c-C5H5(a) + O(a) → c-[CCHCHCHCH](a) + OH(a) on W(110); rev-vdW-DF2 (remark: not checked against measurements); ΔE of reaction with adsorbates at infinite separation: 1.00 eV